DFT results

ruthenium (Ru) (P63/mmc, No. 194), free-standing 1.35 nm thick (11-20) film, 10-atomic-layer-thick film / r2SCAN meta-GGA (remark: magnetic here, unlike the bulk, perhaps spuriously; functionals differ widely on its moments) / density of states at the Fermi level: 0.934 states/(eV atom)